Compound, Symmetry, Case, Method, Mean outward shift of the defect site's first shell of neighbours [Å], Largest shift of a host atom [Å]
Cd₃STe₂, Imm2, "neutral vacancy on the sulfur sublattice, 30 atoms per supercell", r2SCAN, -0.187, 0.868